Formula, Symmetry, Functional, Result
tetragonal Ca2Rh4CuAs3, "P-4m2, No. 115", r2SCAN, interband ε2 (3 eV) 9.3; interband ε2 (5 eV) 5.7
orthorhombic Na2HgNiF7, "Imma, No. 74", r2SCAN+U shifted to the HSE06 gap, refractive index at long wavelengths 1.58; electronic permittivity 2.50; refractive index at 589 nm 1.61; birefringence at long wavelengths 0.090; birefringence at 589 nm 0.101; Abbe number 27